DFT results

trigonal diniobium carbide in No. 164 | rev-vdW-DF2 | density of states within about 0.2 eV of the Fermi level 0.459 states/eV per atom | mean Fermi velocity 2.960 10⁵ m/s